crystal	system	method	remark	result
perovskite (SrHfO₃)_8 cell with 1 O missing and Ga occupying 2 of the Hf positions	lowest arrangement found, stress-free, space group Amm2, pseudocubic axes a ≤ b ≤ c	PBEsol on r2SCAN+rVV10 geometries	not checked against measurements	average Born effective charge of Ga along the a axis 3.78 e; average Born effective charge of Ga along the b axis 3.78 e; mean Born effective charge Z*cc of Ga 2.23 e; average Born effective charge of O along the a axis -2.65 e; average Born effective charge of O along the b axis -2.65 e; mean Born effective charge Z*cc of O -2.56 e
rutile TiO₂ with 2 Ga_Ti and 1 V_O per 8-f.u. cell	coherent (110) epitaxy on IrO₂, most stable of the configurations tested, P1, ideal rutile setting with a ≤ b	PBEsol on r2SCAN+rVV10 geometries	not checked against measurements; for one orientation of the dopants	average Born effective charge of Ga along the a axis 3.20 e; average Born effective charge of Ga along the b axis 3.30 e; mean Born effective charge Z*cc of Ga 4.04 e; average Born effective charge of Ti along the a axis 5.60 e; average Born effective charge of Ti along the b axis 5.91 e; mean Born effective charge Z*cc of Ti 6.38 e